Computed values

Task: estimate the vdW-DF-cx result for Zn₄SSe₂Te (space group Pmm2) ([100] axis strained uniaxially by -2%).
Answer: energy relative to the unstrained cell 2.071 meV/atom and uniaxial stress, positive in tension -1.442 GPa

Q: What does MACE-MPA-0 (machine-learned potential) give for Cd7Sn (space group P4/mmm) (+1.5% shear strain between [001] and [100])?
A: The energy relative to the unstrained cell is -0.043 meV/atom and the shear stress is -0.038 GPa.

Q: What does PET-OMat-S (machine-learned potential) give for SnSi₄Ge₅ (space group R3m) (-1.5% biaxial strain parallel to (10-10), zero out-of-plane strain)?
A: The energy relative to the unstrained cell is 5.497 meV/atom and the mean in-plane stress, positive in tension is -2.613 GPa.

Task: estimate the PBEsol+D3 result for GaInTe₂ (space group P-6m2) (-0.8% isotropic strain within the (0001) plane).
Answer: energy relative to the unstrained cell 0.957 meV/atom and mean in-plane stress, positive in tension -0.593 GPa

Q: What does DFT-PBEsol give for tetragonal TiCaO₃ (space group I4/mcm) ([100] axis strained uniaxially by +2.25%)?
A: The energy relative to the unstrained cell is 4.237 meV/atom and the uniaxial stress, positive in tension is 5.438 GPa.

Task: estimate the EAM (force field) result for L11 CuNi (-1% isotropic strain within the (0001) plane).
Answer: energy relative to the unstrained cell 2.495 meV/atom and mean in-plane stress, positive in tension -3.624 GPa

Q: What does MACE-MPA-0 (machine-learned potential) give for NaCl-type SnSb ([111] axis strained by +2%, remaining dimensions unchanged)?
A: The energy relative to the unstrained cell is 2.253 meV/atom and the uniaxial stress, positive in tension is 1.218 GPa.

Q: What does PET-OMat-S (machine-learned potential) give for Ba2In2O5 (space group Ima2) (+2% uniaxial strain along [100], other dimensions held)?
A: The energy relative to the unstrained cell is 2.847 meV/atom and the uniaxial stress, positive in tension is 2.515 GPa.

Q: What does SevenNet-0 (machine-learned potential) give for AlInPSb (space group R3m) (+4.5% biaxial strain parallel to (0001), zero out-of-plane strain)?
A: The energy relative to the unstrained cell is 33.30 meV/atom and the mean in-plane stress, positive in tension is 3.890 GPa.

Q: What does EAM (force field) give for NiCo₄Fe₅ (space group R-3m) (+0.75% isotropic strain within the (0001) plane)?
A: The energy relative to the unstrained cell is 1.503 meV/atom and the mean in-plane stress, positive in tension is 2.780 GPa.

Task: estimate the DFT-PBE result for a 2D slab of SnS₂ (uniaxial strain of -0.8% parallel to the shortest primitive vector).
Answer: energy relative to the unstrained cell 0.645 meV/atom and uniaxial stress, positive in tension -0.550 N/m

Q: What does CHGNet 0.3.0 (machine-learned potential) give for hexagonal LaCl₃ (-2.4% biaxial strain parallel to (0001), zero out-of-plane strain)?
A: The energy relative to the unstrained cell is 5.125 meV/atom and the mean in-plane stress, positive in tension is -1.302 GPa.

Task: estimate the non-SCC DFTB (tight binding) result for w-BN (space group P6₃mc) (+1.2% isotropic strain within the (0001) plane).
Answer: energy relative to the unstrained cell 4.091 meV/atom and mean in-plane stress, positive in tension 8.288 GPa

Task: estimate the GFN1-xTB (tight binding) result for GeSi2N4 (space group Pm) (-1.6% uniaxial strain along [100]).
Answer: energy relative to the unstrained cell 1.403 meV/atom and uniaxial stress, positive in tension -2.342 GPa

Q: What does DFT-PBE give for Ge₅SiN₈ (space group R-3m) (+1.5% isotropic strain within the (11-20) plane)?
A: The energy relative to the unstrained cell is 7.004 meV/atom and the mean in-plane stress, positive in tension is 7.907 GPa.

Task: estimate the SevenNet-l3i5 (machine-learned potential) result for Mo₇NbN₈ (space group P3m1) ([0001] axis strained uniaxially by -3%).
Answer: energy relative to the unstrained cell 11.62 meV/atom and uniaxial stress, positive in tension -11.30 GPa

Q: What does rev-vdW-DF2 give for InAuBaAs₂ (space group P3m1) ([0001] axis strained uniaxially by +3%)?
A: The energy relative to the unstrained cell is 4.395 meV/atom and the uniaxial stress, positive in tension is 1.724 GPa.

Task: estimate the PET-OMat-S (machine-learned potential) result for Pd₄Pt (space group R-3m) ([0001] axis strained uniaxially by +1%).
Answer: energy relative to the unstrained cell 0.802 meV/atom and uniaxial stress, positive in tension 1.715 GPa

Q: What does GFN1-xTB (tight binding) give for zinc-blende BeSe (space group F-43m) (+2% uniaxial strain along [110], other dimensions held)?
A: The energy relative to the unstrained cell is 3.943 meV/atom and the uniaxial stress, positive in tension is 3.627 GPa.

Q: What does PET-OMat-S (machine-learned potential) give for NiCoSi₂ (space group P4/mmm) (-3.6% isotropic strain within the (100) plane)?
A: The energy relative to the unstrained cell is 6.921 meV/atom and the mean in-plane stress, positive in tension is -2.396 GPa.

Q: What does CHGNet 0.3.0 (machine-learned potential) give for Cu₂Ir (space group P-3m1) (-3% isotropic strain within the (0001) plane)?
A: The energy relative to the unstrained cell is 33.46 meV/atom and the mean in-plane stress, positive in tension is -14.95 GPa.

Task: estimate the MACE-MPA-0 (machine-learned potential) result for Ti3MoAl8 (space group Amm2) (-1.5% uniaxial strain along [100]).
Answer: energy relative to the unstrained cell 1.089 meV/atom and uniaxial stress, positive in tension -1.475 GPa

Q: What does BLYP give for In3P2Sb (space group Imm2) (+4.5% shear strain between [010] and [100])?
A: The energy relative to the unstrained cell is 3.409 meV/atom and the shear stress is 0.764 GPa.

Task: estimate the PET-MAD-S 1.6 (machine-learned potential) result for rhombohedral YOF (+2.4% isotropic strain within the (0001) plane).
Answer: energy relative to the unstrained cell 10.28 meV/atom and mean in-plane stress, positive in tension 4.968 GPa